Computed values

- hexagonal Sc2InSe(10-10) surface (#194): RPBE non-dissociative NH3 adsorption energy with the RPBE functional -0.73 eV
- Ge3TcS8F48 (C2/m): r²SCAN+rVV10 V/N 14.1 A^3/atom
- orthorhombic Zr2Ga3(111) surface (#43): r²SCAN surface energy σ 1.77 J m-2
- orthorhombic W2B3 (#44), face: (0 1 0), rich: B: r²SCAN surface formation energy of the most stable termination of the (010) facet at the upper limit of the boron chemical potential 3.00 J m-2, work function of the most stable (010) termination in the B-rich limit 5.52 eV
- Fe2B7 (Pbam): r²SCAN K0 267 GPa
- tetragonal ordered MgTe0.5S0.5 (#122): DD-r²SCANH with spin-orbit coupling calculated band-gap energy 4.16 eV
- rhombohedral Gd2Al3 (#166): r²SCAN largest site-resolved magnetic moment 7.43 μ_B, volume magnetization μ0M 0.00 T, abs(P(EF)) 0.00 %, energy by which FM order is favored over the best competing order -10 meV per magnetic atom
- 1T-RhTe2 (P-3m1), (0001) surface: r²SCAN+rVV10 workfunction 5.22 eV